First-principles data

When an O atom (bonded to 1 In and 3 Zn at 1.92 to 2.10 Å) in amorphous indium zinc oxide with an atomic In:Zn ratio of 1:2 (pristine structure from quench run 5) is calculated with r2SCAN with semicore states (remark: such values missed their lab check; a learned potential made the glass), the ¹⁷O quadrupole coupling C_Q (eQV_zz/h) is -2.65 MHz.
We ran DFT-r2SCAN on In2O3 (Ia-3) with B on 3.12% of the In sites (9.5×10²⁰ cm⁻³) (periodic array of neutral dopants, site beside 6 O, at the undoped r2SCAN lattice, site symmetry 1, no spin-orbit coupling) (remark: not checked against measurements; another form is close in energy, and other methods may prefer it) and found that its impurity potential seen by electrons 1.21 eV from EC at a crystal momentum transfer of 0.62 Å⁻¹ (rms matrix element × V_cell) is 71 eV Å³.
We ran TASK on C on O's site with added H near the interface of amorphous SiO2 on amorphous InGaZnO4 (4.0 Å into the amorphous InGaZnO4 from interface 1) (remark: one site in one model; one charge is only metastable; the glass itself may hold the carrier; the passivant doesn't stay bonded at the defect; includes a wider rearrangement of the stack; an unsure charge correction; its depth differs with its charge; the same calculation in HSE06 missed its lab check) and found that its Fermi level above the amorphous InGaZnO4 VBM at which charge states +7 and +6 have equal formation energy is 2.95 eV.
We ran r2SCAN+rVV10 on single Cs atom on freestanding 1H-MoTe2 monolayer with one Te vacancy in the top Te layer (adsorption site on approach from below) (remark: this method missed its lab check) and found that its out-of-plane position relative to the sheet center plane is -3.59 Å.
We ran r2SCAN+rVV10 on the etch reaction PbF2(s) + 2 NH3(g) → PbF2(NH3)2(g) of bulk crystalline PbF2 in Fm-3m and found that its overall energy of reaction per atom etched is 0.91 eV.
When the recoil ejection of HfF from the surface of amorphous HfO2 with 6.7 OH per nm², then modified (OH replaced by F: 6.7 per nm²) (kick along the outward normal to the group HfF as a whole with ligands that it shared with its neighbours, which has 4 Hf-O, 2 Hf-F and 1 F-Hf bonds to the surface and whose Hf lies 3.49 Å below the highest atom, 1.19 nm² cell at 0 K) is calculated with DFT-r2SCAN (remark: not checked against measurements; a learned potential made the glass), the unrelaxed binding energy of HfF (cost of removal as a neutral unit, all atoms fixed) is 21.75 eV.
We ran harmonic transition-state theory on optB88-vdW//rev-vdW-DF2 on the reaction Ru(CH3)Cp(CO)2* → RuCp(CO)2* + CH3* on Ru(0001) precovered with 10.1 H per nm² (simulation cell of 1.59 nm² in the surface plane) (remark: the same calculation in rev-vdW-DF2 missed its lab check on clean surfaces' barriers; the search may have missed a lower arrangement of the layer; may be too fast, as any rise to the separated fragments isn't counted) and found that its log10(k1/s⁻¹), forward step, T = 200 °C is 8.4, its log10(k1/s⁻¹), forward step, T = 300 °C is 9.2, its log10(k1/s⁻¹), forward step, T = 400 °C is 9.8 and its log10 of the reactive uptake coefficient at 300 °C, excluding site blocking by the layer is 0.0.
When the short-circuited Ru(0001)/Pca2_1-Hf0.5Zr0.5O2(111)/Ru(0001) heterostructure (6 cation planes thick, ordered alloy, hcp Ru strained to fit the film, single domain, polarization counted from cubic fluorite, with Ga in place of all the outermost cations and 1/2 O removed for each outermost cation at its top interface, at the bottom electrode) is calculated with PBEsol on r2SCAN+rVV10 geometries (remark: the same calculation in r2SCAN+rVV10 missed its lab check; an interface reacted; includes any change in the interface's bonding), the ΔΦB for electrons (P away from electrode − P toward electrode) is -0.15 eV.